{"formula": "tetragonal Ni4P2Sr", "sg": "No. 136", "case": "(001) surface plane, 3.5 Å film", "xc": "HSE", "remark": "doubtful", "electron work function [eV]": 3.16}
{"formula": "tetragonal MoTa7", "sg": "No. 139", "case": "(100) surface plane, 11.5 Å film", "xc": "EAM (force field)", "E_surf [J/m²]": 2.03}
{"formula": "monoclinic AsGa3PSb", "sg": "No. 4", "xc": "EV93", "calculated widest gap in the density of states around E_F [eV]": 0.743, "calculated electronic gap between occupied and empty levels [eV]": 0.743}
{"formula": "orthorhombic AuMg3Pd", "sg": "No. 63", "xc": "TM", "mean density of states in a window of roughly ±0.2 eV centred on E_F [states/eV per atom]": 0.302}
{"formula": "monoclinic Ti4W", "sg": "No. 11", "case": "(010) surface plane, 4.6 Å film", "xc": "HISS", "mean density of states in a window of roughly ±0.2 eV centred on E_F [states/eV per atom]": 0.976}
{"formula": "Pd7Au", "sg": "Fm-3m", "xc": "MS1", "mean density of states in a window of roughly ±0.4 eV centred on E_F [states/eV per atom]": 1.468}
{"formula": "Sr2FeNbO6", "sg": "P21/c", "case": "(010) surface, 11.1 Å film", "xc": "GAM", "remark": "not the ground state", "IP [eV]": 5.06}
{"formula": "monoclinic Cu2Fe4Pt3", "sg": "No. 12", "xc": "r²SCAN", "net magnetization [Bohr magnetons per atom]": 1.46}
{"formula": "rhombohedral Co3CrMg2S8", "sg": "No. 166", "xc": "Hartree-Fock", "remark": "not the ground state", "calculated widest gap in the density of states around E_F [eV]": 9.324, "calculated electronic gap between occupied and empty levels [eV]": 9.324}
{"formula": "trigonal Sn2Ta", "sg": "No. 151", "case": "point defect Ta_Sn[0], 27-atom cell, Ta-rich", "xc": "r2SCAN+D3(BJ)-ATM", "remark": "doubtful: it includes the strain energy of another functional's geometry", "defect formation enthalpy ΔH_f [eV]": 0.61}
{"formula": "trigonal Cl6CsInV", "sg": "No. 149", "case": "point defect v_Cl[0], 27-atom cell, from the pure elements", "xc": "r²SCAN", "remark": "not the ground state", "defect formation enthalpy ΔH_f [eV]": 3.27}
{"formula": "monoclinic Ga2In2SSe3", "sg": "No. 6", "case": "point defect Se_S[0] (next to 3 Ga), 32-atom cell, from the pure elements", "xc": "r2SCAN+D4", "remark": "doubtful: it includes the strain energy of another functional's geometry", "defect formation enthalpy ΔH_f [eV]": 0.15}
{"formula": "orthorhombic CdHg2Se5Zn2", "sg": "No. 44", "case": "(100) surface plane, 6.2 Å film", "xc": "HSE", "electron affinity χ [eV]": 4.07}
{"formula": "Sr3WO6", "sg": "R-3", "case": "Mo substituting for W (site 1 of 2), 1 in 4", "xc": "r²SCAN", "lattice constant a [Å]": 9.851, "unit-cell parameter c [Å]": 11.49, "average distance from the dopant site to its 6 nearest neighbors [Å]": 1.935, "relative change in mean atomic volume [%]": -0.158}
{"formula": "trigonal Pt2Se5Ta2Te3", "sg": "No. 156", "xc": "rVV10", "mean density of states in a window of roughly ±0.4 eV centred on E_F [states/eV per atom]": 0.472}
{"formula": "rhombohedral AuCs5P2", "sg": "No. 166", "xc": "HSE", "K_0 [GPa]": 17}
{"formula": "Zr3N2S", "sg": "P63/mmc", "xc": "HSE", "mean density of states in a window of roughly ±0.4 eV centred on E_F [states/eV per atom]": 0.236}
{"formula": "rhombohedral As4HgIn4Se", "sg": "No. 160", "case": "(11-20) surface plane, 4.3 Å film", "xc": "r2SCAN+D3(BJ)+SOC", "remark": "doubtful: it includes the strain energy of another functional's geometry", "E_surf [J/m²]": 0.47}
{"formula": "Ni3Sn-type InNi3", "case": "point defect Fe_Ni, 1 in 18", "xc": "HSE", "mean density of states in a window of roughly ±0.4 eV centred on E_F [states/eV per atom]": 0.320, "spin polarisation near the Fermi level [%]": -25.52, "M_tot per cell [μB]": 12.84, "maximum spin magnetic moment on a single atom [μB]": 3.376}
{"formula": "hexagonal CoCuP2Sr2", "sg": "No. 187", "xc": "MACE-MPA-0 (machine-learned potential)", "volume [Å³ per atom]": 20.6}
{"formula": "BaGa2B2O7", "sg": "R32", "xc": "mTASK", "median optical transition energy [eV]": 14.72}
{"formula": "tetragonal CoGa4Sc5", "sg": "No. 123", "case": "(110) surface plane, 4.5 Å film", "xc": "GGA-PBEsol", "mean density of states in a window of roughly ±0.2 eV centred on E_F [states/eV per atom]": 0.938, "maximum spin magnetic moment on a single atom [μB]": 0.000}
{"formula": "ScAuSn", "sg": "P63mc", "case": "(10-10) surface, 7.8 Å film", "xc": "r2SCAN+D3(BJ)-ATM", "mean density of states in a window of roughly ±0.2 eV centred on E_F [states/eV per atom]": 0.545}
{"formula": "monoclinic AsBi3Se2", "sg": "No. 15", "case": "(010) surface plane, 20.7 Å film", "xc": "r²SCAN", "mean density of states in a window of roughly ±0.2 eV centred on E_F [states/eV per atom]": 0.490}
{"formula": "Pt2Al", "sg": "Pnma", "case": "Pd substituting for Pt (site 2 of 2), 12.5% Pd", "xc": "GGA-PBEsol", "mean density of states in a window of roughly ±0.4 eV centred on E_F [states/eV per atom]": 0.360}
{"formula": "Mg3Cd2Zn3S8", "sg": "Pm", "case": "neutral Mg vacancy (site 1 of 3), 32-atom cell, from the pure elements", "xc": "GGA-PBEsol", "defect formation enthalpy ΔH_f [eV]": 5.73}
{"formula": "FePtCu", "sg": "Imm2", "case": "(110) surface, 8.6 Å film", "xc": "HSE", "mean density of states in a window of roughly ±0.2 eV centred on E_F [states/eV per atom]": 0.302, "spin polarisation near the Fermi level [%]": -19.50, "maximum spin magnetic moment on a single atom [μB]": 3.537}
{"formula": "RaMg2S3", "sg": "Immm", "case": "(010) surface, 10.4 Å film", "xc": "HSE", "electron affinity χ [eV]": 2.18}
{"formula": "monoclinic Ag2BaSSiTe3", "sg": "No. 8", "case": "point defect Ge_Si, 1 in 4", "xc": "r²SCAN", "calculated widest gap in the density of states around E_F [eV]": 0.750, "calculated electronic gap between occupied and empty levels [eV]": 0.750}
{"formula": "tetragonal SbSc5Sn2", "sg": "No. 140", "case": "point defect V_Sc[0] (11-fold site), 32-atom cell, from the pure elements", "xc": "r²SCAN", "defect formation enthalpy ΔH_f [eV]": 1.51}
{"formula": "Zr2TaC2", "sg": "C2/c", "case": "neutral Zr interstitial, 30-atom cell", "xc": "r²SCAN", "largest atomic shift in the host crystal [Å]": 1.085}
{"formula": "trigonal Hf3S8Te2Zr2", "sg": "No. 164", "case": "point defect P_S (site 1 of 4), 1 in 32", "xc": "r2SCAN+D3(BJ)", "substitutional energy [eV]": 1.98}